| compound | space group | case | theory | conduction-band effective mass [m_0] |
|---|---|---|---|---|
| Ba3HfZr2O9 | Amm2 | constrained to the Ba3HfTi2O9 lattice | GGA-PBEsol | 0.46 |
| ordered Ge0.5Si2.5N4 | Pm | (100)-plane biaxial strain: -2.25% | LDA | 0.89 |